Simulation summary

Ga4BAs5 [I-4m2], -1% uniaxial strain along [100] by PBEsol -> lowest zone-center optical phonon frequency (negative if imaginary) 58.52 cm-1
Br6PbPd [R-3m] by r2SCAN -> lowest zone-center optical phonon frequency (negative if imaginary) -36.12 cm-1
La3SiZn2 [P4/mmm] by PBEsol -> lowest zone-center optical phonon frequency (negative if imaginary) 40.61 cm-1
HgNaSbSe4 [I-4] by HSE12s -> lowest zone-center optical phonon frequency (negative if imaginary) 26.64 cm-1
InGaAlP3 [Cc] by r2SCAN -> lowest zone-center optical phonon frequency (negative if imaginary) 70.50 cm-1, mean electronic dielectric constant ε_∞ 8.733, static refractive index n(0) averaged over directions 2.955
KRhSe2 [R3m] by r2SCAN -> lowest zone-center optical phonon frequency (negative if imaginary) 102.0 cm-1, lattice thermal conductivity (κ_xx + κ_yy + κ_zz)/3 at 300 K 6.298 W/m·K, lattice thermal conductivity κ_⊥ (normal to c) at 300 K 8.228 W/m·K, c-axis lattice thermal conductivity at 300 K 2.437 W/m·K, direction-averaged lattice contribution to the thermal conductivity at 300 K with every element isotopically pure 6.442 W/m·K
BiLi2Te4Y [P2/m] by PBEsol -> lowest zone-center optical phonon frequency (negative if imaginary) 32.03 cm-1, mean electronic dielectric constant ε_∞ 12.28, static refractive index n(0) averaged over directions 3.504
Cs2Li2O4Sn [C2/m], at the lattice parameters of Rb2Li2SnO4 by PBEsol -> lowest zone-center optical phonon frequency (negative if imaginary) 68.86 cm-1, mean electronic dielectric constant ε_∞ 4.226, static refractive index n(0) averaged over directions 2.056
aluminum trichloride (AlCl3) [R-3] by rVV10 -> lowest zone-center optical phonon frequency (negative if imaginary) 114.3 cm-1
tungstic oxide (WO3) [Pbcn], under 3 GPa pressure by SevenNet-0 (machine-learned potential) -> lowest zone-center optical phonon frequency (negative if imaginary) -57.22 cm-1
Al2Mg2S2Se3 [P-3m1] by PET-MAD-S 1.6+D3(BJ) (machine-learned potential) -> lowest zone-center optical phonon frequency (negative if imaginary) 39.94 cm-1
Cu2I4Zn [I-42m], +2% uniaxial deformation along [100] by PBEsol -> lowest zone-center optical phonon frequency (negative if imaginary) 49.99 cm-1, mean electronic dielectric constant ε_∞ 5.792, static refractive index n(0) averaged over directions 2.407